Simulation summary

Compound  Symmetry  Method  Density of states within about 0.2 eV of the Fermi energy [states/eV per atom]  Spin polarisation of the electronic states near the Fermi level [%]  Maximum atom-resolved spin moment [Bohr magnetons]
Ti2Cr2CN3  R-3m  HSE06  0.358  38.96  2.398